Q: What does PBEsol give for triclinic SnPbSi4Ge6 (space group P1, #1)?
A: The formation energy referenced to the Cm phases of SnSi2Ge3 and PbSi2Ge3 is 1.054 meV atom⁻¹.